{"compound": "the gas-phase oxidative addition Ir(CH2CHCH2)(CO)2 + HI → IrH(CH2CHCH2)I(CO)2", "method": "transition-state theory with Eckart tunneling on ωB97M-V//ωB97X-D3(BJ)", "remark": "this method missed its lab check on rates; overstated, as the saddle lies below the reactants; may be far slower at low pressure", "log₁₀ reaction probability per collision (100 °C, high-pressure limit)": -2.9, "log₁₀ reaction probability per collision (200 °C, high-pressure limit)": -3.2, "log₁₀ reaction probability per collision (300 °C, high-pressure limit)": -3.4, "log₁₀ reaction probability per collision (400 °C, high-pressure limit)": -3.5}
{"compound": "gas-phase protolysis RuCp2 + CH3SH → Ru(CH3S)Cp + CpH", "method": "transition-state theory with Eckart tunneling on ωB97M-V//ωB97X-D3(BJ)", "remark": "this method missed its lab check on rates; part of the path wasn't followed, so the barrier may be higher", "log₁₀ reaction probability per collision (100 °C, high-pressure limit)": -29.7, "log₁₀ reaction probability per collision (200 °C, high-pressure limit)": -24.3, "log₁₀ reaction probability per collision (300 °C, high-pressure limit)": -20.7, "log₁₀ reaction probability per collision (400 °C, high-pressure limit)": -18.2}
{"compound": "the gas-phase ligand exchange Si(CH2CH3)3(CH3) + Zn(C2H5)2 → Si(CH2CH3)4 + Zn(C2H5)(CH3)", "method": "transition-state theory with Eckart tunneling on ωB97M-V//ωB97X-D3(BJ)", "remark": "not checked against measurements", "log₁₀ reaction probability per collision (100 °C, high-pressure limit)": -36.7, "log₁₀ reaction probability per collision (200 °C, high-pressure limit)": -30.6, "log₁₀ reaction probability per collision (300 °C, high-pressure limit)": -26.6, "log₁₀ reaction probability per collision (400 °C, high-pressure limit)": -23.7}
{"compound": "gas-phase ligand exchange V(N(CH3)2)4 + SiH2Cl2 → V(N(CH3)2)3Cl + SiH2ClN(CH3)2", "method": "transition-state theory with Eckart tunneling on ωB97M-V//ωB97X-D3(BJ)", "remark": "not checked against measurements; part of the path wasn't followed, so the barrier may be higher", "log₁₀ reaction probability per collision (100 °C, high-pressure limit)": -10.2, "log₁₀ reaction probability per collision (200 °C, high-pressure limit)": -9.5, "log₁₀ reaction probability per collision (300 °C, high-pressure limit)": -9.0, "log₁₀ reaction probability per collision (400 °C, high-pressure limit)": -8.6}
{"compound": "the gas-phase silylation WBr5 + SiHCl3 → W(SiCl3)Br4 + HBr", "method": "transition-state theory with Eckart tunneling on ωB97M-V//ωB97X-D3(BJ)", "remark": "not checked against measurements; strong spin-orbit coupling is left out", "log₁₀ reaction probability per collision (100 °C, high-pressure limit)": -23.8, "log₁₀ reaction probability per collision (200 °C, high-pressure limit)": -20.1, "log₁₀ reaction probability per collision (300 °C, high-pressure limit)": -17.6, "log₁₀ reaction probability per collision (400 °C, high-pressure limit)": -15.9}
{"compound": "gas-phase reaction of the precursor Ir(C2H4)(acac) with the co-reactant CH3CH2I, giving Ir(C2H4)(C2H5)(acac)I by oxidative addition", "system": "acac: acetylacetonate", "method": "transition-state theory with Eckart tunneling on ωB97M-V//ωB97X-D3(BJ)", "remark": "this method missed its lab check on rates; overstated, as the saddle lies below the reactants; may be far slower at low pressure; backside and radical paths weren't searched", "log₁₀ reaction probability per collision (100 °C, high-pressure limit)": -1.0, "log₁₀ reaction probability per collision (200 °C, high-pressure limit)": -2.1, "log₁₀ reaction probability per collision (300 °C, high-pressure limit)": -2.8, "log₁₀ reaction probability per collision (400 °C, high-pressure limit)": -3.3}
{"compound": "the gas-phase protolysis TiH(CH3)Cp2 + H2 → TiH2Cp2 + CH4", "method": "transition-state theory with Eckart tunneling on ωB97M-V//ωB97X-D3(BJ)", "remark": "this method missed its lab check on rates; part of the path wasn't followed, so the barrier may be higher", "log₁₀ reaction probability per collision (100 °C, high-pressure limit)": -11.3, "log₁₀ reaction probability per collision (200 °C, high-pressure limit)": -10.0, "log₁₀ reaction probability per collision (300 °C, high-pressure limit)": -9.1, "log₁₀ reaction probability per collision (400 °C, high-pressure limit)": -8.5}
{"compound": "gas-phase oxidative addition Rh(EtCp)(CO) + CH3OH → RhH(CH3O)(EtCp)(CO)", "method": "transition-state theory with Eckart tunneling on ωB97M-V//ωB97X-D3(BJ)", "remark": "this method missed its lab check on rates; may be far slower at low pressure", "log₁₀ reaction probability per collision (100 °C, high-pressure limit)": -7.3, "log₁₀ reaction probability per collision (200 °C, high-pressure limit)": -7.1, "log₁₀ reaction probability per collision (300 °C, high-pressure limit)": -6.9, "log₁₀ reaction probability per collision (400 °C, high-pressure limit)": -6.8}